| formula | system | method | computed bandgap energy [eV] |
|---|---|---|---|
| Al5 Rh1 Ru4 | slab cut parallel to the (110) plane, about 9 Å thick ({310} on the underlying cubic axes), with Ga for the outermost Al | rev-vdW-DF2 | 0.00 |